DFT results

formula	space group	system	theory	remark	substitution energy E<sub>sub</sub> [eV]
HfZrSi2	Amm2	Ga substituting for Si (next to 4 Hf, 2 Si and 3 Zr), 1 in 12	r2SCAN meta-GGA	-	0.24
trigonal Cd<sub>4</sub>Hg<sub>2</sub>S<sub>5</sub>Se	P3m1	Bi<sub>Hg</sub> (next to 1 S and 3 Se), 1-in-6 replacement	r2SCAN meta-GGA	doubtful	1.03
hexagonal-diamond Ge	P63/mmc	Ni substituting for Ge, 1 in 48	vdW-DF-cx	doubtful: it includes the strain energy of another functional's geometry	1.13
orthorhombic ZrAuGaSn	Pmmm	Tl<sub>Ga</sub>, 1-in-8 replacement	r2SCAN-L	doubtful: it includes the strain energy of another functional's geometry	0.93
cubic Zr<sub>4</sub>Co<sub>7</sub>Ge<sub>6</sub>	Im-3m	Fe<sub>Ge</sub>, 1-in-12 replacement	DFT (PBEsol)	-	2.06
Ag2CuPTe4	I-4, No. 82	Pd-for-Ag substitution (site 2 of 2), on 1 of 8 sublattice sites	optB88-vdW	doubtful: it includes the strain energy of another functional's geometry	0.05
orthorhombic BaCaMnTe<sub>3</sub>	Cmcm	Sb<sub>Te</sub> (6-fold site), 1-in-18 replacement	r2SCAN+rVV10	not the ground state; doubtful: it includes the strain energy of another functional's geometry	1.83
rhombohedral Ba<sub>2</sub>PtCuZn<sub>6</sub>	R-3m	Li<sub>Zn</sub>, 1-in-18 replacement	r2SCAN meta-GGA	-	0.10
trigonal Mg<sub>3</sub>Nb<sub>6</sub>O<sub>11</sub>	P-3m1	B<sub>O</sub> (next to 1 Mg and 3 Nb), 1-in-22 replacement	r2SCAN meta-GGA	-	7.25
monoclinic gadolinium tantalate	P2/c	Ru<sub>Ta</sub>, 1-in-4 replacement	DFT (PBEsol)	-	7.86
Ti<sub>3</sub>C<sub>2</sub>Si MAX phase	-	Sb<sub>Si</sub>, 1-in-8 replacement	vdW-DF3-opt1	doubtful: it includes the strain energy of another functional's geometry	0.46
rhombohedral Zr<sub>2</sub>ZnGa<sub>3</sub>	R-3m	Ti<sub>Zr</sub>, 1-in-8 replacement	HSE06 hybrid DFT	-	0.71
orthorhombic LaCrS<sub>3</sub>	Pnma	P<sub>S</sub> (next to 2 Cr), 1-in-24 replacement	BEEF-vdW	doubtful: it includes the strain energy of another functional's geometry	1.86
orthorhombic Ba<sub>2</sub>CuO<sub>3</sub>	Immm	Nb<sub>Cu</sub>, 1-in-5 replacement	HSE06 hybrid DFT	-	-4.37
orthorhombic TaRhP	Pnma	S<sub>P</sub>, 1-in-8 replacement	MACE-MPA-0 (machine-learned potential)	-	1.27
tetragonal LiAgAl<sub>2</sub>S<sub>4</sub>	I-4	As<sub>S</sub>, 1-in-16 replacement	r2SCAN+D3(BJ)-ATM	doubtful: it includes the strain energy of another functional's geometry	2.85
hexagonal ordered MoS<sub>0.5</sub>Te<sub>1.5</sub>	P-6m2	Nb<sub>Mo</sub> (site 1 of 3), 1-in-12 replacement	r2SCAN meta-GGA	doubtful: it includes the strain energy of another functional's geometry	-1.60
monoclinic PdSn<sub>4</sub>	C2/m	Pt<sub>Pd</sub>, 1-in-6 replacement	rev-vdW-DF2	doubtful: it includes the strain energy of another functional's geometry	-0.23
tetragonal Hf<sub>2</sub>NbPd<sub>9</sub>	P4/mmm	Mo<sub>Hf</sub>, 1-in-4 replacement	HSE06 hybrid DFT	-	3.02
monoclinic ordered InP<sub>0.5</sub>As<sub>0.25</sub>Sb<sub>0.25</sub>	Cm	Si<sub>P</sub> (site 3 of 4), 1-in-8 replacement	DFT (PBEsol)	-	1.33
rock-salt SrO	Fm-3m	Ag substituting for Sr, 1 in 16	HSE06 hybrid DFT	doubtful: it includes the strain energy of another functional's geometry	6.52
rhombohedral La<sub>6</sub>RuIr<sub>2</sub>Rh	R3	Y<sub>La</sub> (site 2 of 2), 1-in-18 replacement	MACE-MPA-0 (machine-learned potential)	-	0.01
tilasite (CaMgAsO<sub>4</sub>F)	-	Sb<sub>As</sub>, 1-in-4 replacement	DFT (PBEsol)	-	1.22
Zr5RuSb3	P63/mcm	Ge substituting for Sb, 1 in 12	rev-vdW-DF2	doubtful: it includes the strain energy of another functional's geometry	-0.27
tetragonal ordered Sn<sub>0.25</sub>Si<sub>0.75</sub>	P-4m2	Bi<sub>Sn</sub> (site 2 of 2), 1-in-6 replacement	HSE06 hybrid DFT	-	1.19
InGaN2	Pm	Pb substituting for In (site 2 of 3), 1 in 6	r2SCAN meta-GGA	-	2.36
B2 CoGa	-	Au<sub>Co</sub>, 1-in-16 replacement	rev-vdW-DF2	doubtful: it includes the strain energy of another functional's geometry	1.52
trigonal ordered AlP<sub>0.25</sub>As<sub>0.25</sub>Sb<sub>0.5</sub>	P3m1	In<sub>Al</sub> (next to 1 As and 3 Sb), 1-in-36 replacement	r2SCAN+D3(BJ)-ATM	-	0.48
cubic TiFe<sub>3</sub>C	Pm-3m	Hf<sub>Ti</sub>, 1-in-8 replacement	r2SCAN+rVV10	-	-0.06
C11b Ti<sub>2</sub>Pd	-	Mo<sub>Ti</sub>, 1-in-18 replacement	SCAN+rVV10	doubtful: it includes the strain energy of another functional's geometry	1.17
Hf2Zr4CN5	Pmmm	O substituting for N (site 1 of 3), 1 in 20	DFT (PBEsol)	-	-1.35
tetragonal tribarium silicate	I4/mcm	Na<sub>Ba</sub> (10-fold site), 1-in-12 replacement	r2SCAN meta-GGA	-	4.51